Pb$_2$MnPaS$_5$ (space group Cmc2$_1$) | DFT-r2SCAN | electric field gradient V$_{zz}$ at Mn: 4.23 ×10²¹ V/m² | η of the EFG at Mn: 0.67 | abs(C$_Q$) for Mn: 33.8 MHz | highest NQR transition frequency for Mn: 9.44 MHz
TlBiHgF$_6$ (space group P-31c) | DFT-r2SCAN | electric field gradient V$_{zz}$ at F: 5.92 ×10²¹ V/m² | η of the EFG at F: 0.97
Nb$_2$VRu$_5$ (space group Pbam) | DFT-r2SCAN | electric field gradient V$_{zz}$ at Nb: -1.82 ×10²¹ V/m² | η of the EFG at Nb: 0.33 | abs(C$_Q$) for Nb: 14.1 MHz | highest NQR transition frequency for Nb: 2.33 MHz | electric field gradient V$_{zz}$ at V: 3.32 ×10²¹ V/m² | η of the EFG at V: 0.53
Ba$_3$Fe$_2$InO$_9$ (space group P-3m1) | r2SCAN+U | electric field gradient V$_{zz}$ at Fe: 0.44 ×10²¹ V/m² | η of the EFG at Fe: 0.00 | electric field gradient V$_{zz}$ at In: -1.13 ×10²¹ V/m² | η of the EFG at In: 0.00 | abs(C$_Q$) for In: 21.1 MHz | highest NQR transition frequency for In: 3.51 MHz